Computed values

CuAg3Bi2O6 (Pc); DFT-PBEsol (remark: doubtful: the cell and its end members may not have kept one structure); ΔE_mix vs. Pc Ag2BiO3 and Pc Cu2BiO3: 14.31 meV per atom